Computed values

DFT-PBEsol gives the (11-20) surface plane of trigonal AgAlS$_{2}$ (silver aluminum sulfide) (space group P3m1) (12.2-Å-thick slab) a calculated band gap of 1.49 eV. In experiments on bulk AgAlS2 (chalcopyrite, I-42d), the band gap is 3.13 eV.
GLLB-SC predicts that rhombohedral ordered GeS$_{0.5}$Te$_{0.5}$(11-20) (space group R3m) (4.0-Å-thick slab) has a calculated band gap of 1.80 eV.